[r2SCAN] MgCdSn2As4 (I-4), (211) surface: surface formation energy = 0.68 J/m²
[r2SCAN+rVV10] antiperovskite Ba3OSn(100) surface: surface formation energy = 0.77 J/m²
[r2SCAN+rVV10] ordered Mg0.25Cd0.75Te(110) surface (P-43m): surface formation energy = 0.40 J/m²
[r2SCAN+rVV10] Ga4InLiRh4(210) surface (P4/m): surface formation energy = 1.35 J/m²
[r2SCAN+rVV10] HgInS6ScSn(112) surface (I4_1md): surface formation energy = 0.47 J/m²
[r2SCAN] Ag14Ca2Pd3(10-11) surface (R-3m): surface formation energy = 0.95 J/m²
[r2SCAN+rVV10] Ag2GeRaS4(120) surface (Ama2): surface formation energy = 0.63 J/m²
[r2SCAN] AuC18Si17Ta36(01-12) surface (R3m): surface formation energy = 2.42 J/m²